Computed values

| Crystal | Space group | System | Theory | Remark | Result |
|---|---|---|---|---|---|
| aqueous cleavage of the Si-O bond of Si(CH3)3-OSiH3 (a cluster model of a low-k organosilicate) by water (helped by F⁻) | - | 3 additional explicit water molecules, 1 M etchant, direct pathway without adduct formation | PBE0-D3(BJ)/SMD//B3LYP-D4 | this method missed its lab check | largest free energy barrier at 25 °C measured from the reactants or any preceding minimum 117.0 kJ mol⁻¹; log10 k (Eyring, per bond, k in s⁻¹, 25 °C, 1 M etchant) -7.7 |
| CH2(a) → CH(a) + H(a) on RhAl(110)-Al/Rh | - | - | r2SCAN+rVV10//rev-vdW-DF2 | not checked against measurements | reaction energy at infinite separation of the adsorbed species -0.10 eV |
| aqueous cleavage of the Sn-O bond of Sn(OH)3-OIn(OH)2(H2O) (a cluster model of an oxide of In, Ga, Zn or Sn, such as IGZO or ITO) by HF2⁻ | - | pathway with the entering group first bound to the metal, at 1 M etchant with 3 more explicit waters | ωB97M-V/C-PCM//B3LYP-D4 | this method missed its lab check; includes the metal's uptake of water; the metal may hold too few waters; forms with a further bridge, which can be much lower, were left out | Gibbs free energy change from the separated reactants to the product complex at 25 °C -118.2 kJ mol⁻¹ |
| hydroxyl-terminated β-Ga2O3(010), 5.8 terminal OH and 5.8 bridging OH per nm² | - | reaction O-H* + ZnMe2 → O-ZnMe* + CH4 (first ligand exchange), periodic surface cell, 1.37 nm² | transition-state theory on ωB97M-V//r2SCAN+rVV10 | r2SCAN+rVV10 missed its lab check on barriers | common logarithm of the barrier-crossing frequency per free site, in s⁻¹, from the gas at 1 Torr and 300 °C 4.6; common logarithm of the barrier-crossing frequency per free site, in s⁻¹, from the gas at 1 Torr and 400 °C 4.2; log10 of the rate constant in s⁻¹ from the adsorbed state at 100 °C 8.4; log10 of the rate constant in s⁻¹ from the adsorbed state at 200 °C 9.4; log10 of the rate constant in s⁻¹ from the adsorbed state at 300 °C 10.0; log10 of the rate constant in s⁻¹ from the adsorbed state at 400 °C 10.5 |
| alpha-quartz silica | - | complex of a Si vacancy and the H interstitial (V_Si–H_i), charge +1, spin 1, about C1 symmetry, nucleus: Si with 4 O at 1.58 to 1.69 Å, 3.9 Å from the atom with the most spin | PBEsol on HSE06 geometries | - | Voronoi atomic spin population ρ 0.001 electrons |
| Si(100)-(2×1) with H-Si-Si-H surface dimers | - | reaction Si-H* + MoO2Cl2 → Si-MoO2Cl* + HCl (ligand exchange on a hydrogen-ended surface), periodic surface cell, 1.18 nm² | HSE06-D3(BJ)//r2SCAN+rVV10 with a ωB97M-V cluster correction | not checked against measurements | adsorption energy prior to reaction, negative for binding -0.60 eV; reaction energy after desorption of the gaseous product, relative to the separated reactants 0.41 eV; reaction energy to the adsorbed product state, referenced to the separated reactants, before desorption 0.15 eV; product desorption energy 0.25 eV |
| a bilayer of WSSe (S-W-Se from the bottom) on WSe2 in AbA CaC stacking | - | sites lettered from the bottom, anions in capitals, strained to a common lattice | HSE06-D3(BJ) on r2SCAN+rVV10 geometries | not checked against measurements; sensitive to the layer spacing, which this method didn't relax | energy relative to AbA BcB stacking 10.16 meV per unit cell |
| gas-phase dissociative electron attachment e⁻ + MeSH → CH2SH + H⁻ | - | parent molecule: methanethiol | r2SCAN-D4//ωB97X-D3(BJ) | not checked against measurements | 0 K thermochemical threshold energy 3.12 eV |
| AlFI adsorbed on Al/Ir-terminated IrAl(110) | - | - | rev-vdW-DF2 | this method missed its lab check; some starts fell apart, so it may be short-lived | formation energy relative to Al(s), HF(g), HI(g) and H2(g) -4.43 eV |
| clean (0001) facet of Ru | - | reaction Ru(tmm)(CO)3 → Ru(tmm)(CO)2* + CO* (Ru(tmm)(CO)3 = tricarbonyl(trimethylenemethane)ruthenium) at a full inhibitor layer of trimethoxy(propyl)silane (bound by Si(nPr)(OMe)3 → SiC6H15O3* + ½ H2; 1.9 per nm²), less one molecule per cell,, simulation cell cross-section 1.57 nm² | r2SCAN+rVV10 | other bonds change too | Bader charge of the reacting C atom at the transition state 0.72 e |
| bare NiAl (110) substrate | - | O atom (in C5CrO5; bonded to C; one of 4 alike) of reacted Cr(CO)6 (split into C5CrO5 (on Al and Ni) and CO (on Ni)), areal coverage of 1.08 per square nanometer | r2SCAN+rVV10 | other products may be lower | oxygen–carbon bond length 1.15 angstrom; z − z(top heavy atom of the adsorbate-free surface) 2.9 angstrom |
| amorphous Ta2O5 surface bearing 4.7 OH groups per nm² | - | reaction O-H* + Hf(NMe2)4 → O-Hf(NMe2)3* + HNMe2 (Hf(NMe2)4 = tetrakis(dimethylamido)hafnium) at a full inhibitor layer of aniline (bound by aniline + OH* → C6H6N* + H2O; 3.9 per nm²), less one molecule per cell,, lateral cell area 1.27 nm², under 10 Pa of gas | transition-state theory on optB88-vdW//r2SCAN+rVV10 | not checked against measurements; from a constrained structure, not a true saddle; one patch of a glass that a learned potential made; the slab has a lower form; the top may be a constrained point on the way into the layer; with estimated vibrations | log10(r_net / s⁻¹) per site at 150 °C, competing reactions neglected 1.7; log10(r_net / s⁻¹) per site at 250 °C, competing reactions neglected 0.1; log10(r_net / s⁻¹) per site at 350 °C, competing reactions neglected -1.0 |
| clean (0001) face of Al2O3 in the alpha phase | - | Cl atom (in CH3Cl2Si; bonded to Si) of reacted SiMeCl3 (split into CH3Cl2Si (on Al and O) and Cl (on Al)), areal coverage of 0.73 per square nanometer | HSE06 ΔSCF on r2SCAN+rVV10 geometries | not checked against measurements; other products may be lower | core-level Cl 2p3/2 binding-energy shift (relative to Cl bonded to Si in gaseous SiMeCl3) -1.38 eV |
| two-atom system of uncharged S and Y in free space | - | lowest-energy electronic solution found | scalar-relativistic r2SCAN | - | HOMO eigenvalue at an interatomic distance of 1.1 Å -3.15 eV; HOMO eigenvalue at an interatomic distance of 1.2 Å -2.54 eV; HOMO eigenvalue at an interatomic distance of 1.3 Å -3.00 eV; HOMO eigenvalue at an interatomic distance of 1.4 Å -3.46 eV; HOMO eigenvalue at an interatomic distance of 1.5 Å -3.44 eV; HOMO eigenvalue at an interatomic distance of 1.6 Å -3.53 eV |
| gas-phase reaction InH2(NEtMe) → InH3 + MeN=CHMe | - | - | ωB97M(2)//PBE0-D3(BJ) | not checked against measurements | enthalpy of activation at 298 K (one step) 130.7 kJ mol⁻¹ |
| clean (110) facet of W | - | reaction C2H3O2* + H2 → AcOH + H* at a full inhibitor layer of acetic acid (bound by AcOH → C2H3O2* + ½ H2; 7.4 per nm²), simulation cell cross-section 1.48 nm² | rev-vdW-DF2//r2SCAN+rVV10 | r2SCAN+rVV10 missed its lab check on layers' densities and losses | ΔE‡ (from the adsorbed state) 1.71 eV; transition-state level, with the zero of energy at the separated reactants 1.67 eV; largest on-path barrier, referenced to a local minimum along the path 1.61 eV; E(adsorbed products) − E(separated reactants) 0.97 eV; overall energy change of reaction from isolated reactants to isolated products 1.60 eV; by-product desorption energy 0.62 eV |
| aqueous cleavage of the Si-F bond of SiF3-F by HO2⁻ (keeping its O-O bond) | - | microsolvated by 3 extra waters, 1 mol/L etchant, associative route | r2SCAN-D4/SMD//B3LYP-D4 | this method missed its lab check | ΔG(separated reactants → reactant complex) at 25 °C 17.1 kJ mol⁻¹; ΔG of the first intermediate (adduct) vs. separated reactants at 25 °C -81.4 kJ mol⁻¹; ΔG of TS2 vs. separated reactants (Si–O formation, 25 °C) -64.5 kJ mol⁻¹; G(INT2, adduct) − G(separated reactants) at 25 °C -82.4 kJ mol⁻¹; free energy of the third transition state (3 hydrogen transfers) relative to the isolated reactants at 25 °C -67.0 kJ mol⁻¹; ΔG(INT3, adduct) vs. separated reactants at 25 °C -80.9 kJ mol⁻¹ |
| surface reaction AlH3_ads → AlH2_ads + H_ads on single-crystal Cu(111) | - | - | harmonic transition-state theory on r2SCAN+rVV10//rev-vdW-DF2 | the same calculation in rev-vdW-DF2 missed its lab check on barriers | log10 of the forward rate constant in s⁻¹ at 200 °C 13.0; log10 of the forward rate constant in s⁻¹ at 300 °C 13.0; log10 of the forward rate constant in s⁻¹ at 400 °C 13.0; log10 of the site-normalized backward rate constant in s⁻¹ at unit coverages, 300 °C 12.1; log10 of the reaction probability per incident gas molecule at 300 °C 0.0 |
| decomposition of surface-bound SiCl3OH to surface-bound SiCl3 and OH on silicon-terminated Mo5Si3(110) | - | - | harmonic transition-state theory on optB88-vdW//rev-vdW-DF2 | the same calculation in rev-vdW-DF2 missed its lab check on barriers; the saddle is mainly another motion than the bond's breaking | log10 of the forward rate constant in s⁻¹ at 200 °C 3.8; log10 of the forward rate constant in s⁻¹ at 300 °C 5.2; log10 of the forward rate constant in s⁻¹ at 400 °C 6.2; log10 of the site-normalized backward rate constant in s⁻¹ at unit coverages, 300 °C 0.0; log10 of the reaction probability per incident gas molecule at 300 °C -6.8 |
| amorphous In-Ga-Zn oxide (In:Ga:Zn = 4:1:1) | - | In atom (bonded to 5 O; 2.61 Å from the defect) at an O vacancy holding two H (charge +2; as one H on metal and a hydroxyl; the missing O was bonded to 3 In and 1 Ga; nearest metals In at 2.2 Å, In at 2.2 Å, In at 2.3 Å, Ga at 2.4 Å and In at 3.1 Å) | DFT (r2SCAN) | such values missed their lab check, which had only other elements; a learned potential made the glass | ¹¹⁵In NMR quadrupolar coupling parameter C_Q 64 MHz; η (EFG) 0.52 |
| N-decorated Σ9 (221)[1-10] symmetric tilt grain boundary in fcc Ir | - | interstitial dopant, areal concentration 1.13×10¹⁸ m⁻² | DFT (r2SCAN) | - | nearest-neighbor N-Ir distance (shortest) 2.04 angstrom; Bader charge q_B of the N impurity -0.90 e; extra boundary-normal displacement of the grains compared with the clean boundary (positive = expansion) 0.04 angstrom |
| Pt2B | No. 194 | r2SCAN-relaxed structure | HSE06 + Boltzmann transport with a constant mean free path | the same calculation in r2SCAN missed its lab check; the lattice has imaginary phonons at 295 K in one or more functionals | weak-field ordinary Hall coefficient at 295 K with the magnetic field along the a axis 1.14 ×10⁻¹⁰ m³/C; initial slope dρ_H/dB of the ordinary Hall resistivity at 295 K for B ∥ c (negative if electron-like) 1.11 ×10⁻¹⁰ m³/C; ordinary ⟨R_H⟩ (295 K, B → 0, orientation average) 1.13 ×10⁻¹⁰ m³/C |
| OH-terminated monoclinic HfO2(001) (7.6 bridging OH nm⁻²) | - | band of the antisymmetric Hf-O stretch of O bonded to three Hf (mixed with the skeletal bend at Hf bonded to seven O; the 3rd highest in wavenumber of 3 such; one mode per cell) at the reacting site after the step O-H* + HfCl4 → O-HfCl3* + HCl, supercell cross-section 1.1 nm² | r2SCAN+rVV10 | the product may have lower forms; less sure, as it couples to atoms that were held | weight of the assigned motion in the band 34 % |
| (100) face of β-ZrF4 | - | reaction Zr(py)2* + 4 F* → Zr vacancy + ZrF4(py)2(g) (py = pyridine) at a top Zr atom (originally bonded to 6 F), 1.54 nm^2 surface supercell | rev-vdW-DF2//r2SCAN+rVV10 | not checked against measurements; a state may be metastable | desorption energy (E_des) of the etch product 3.07 eV |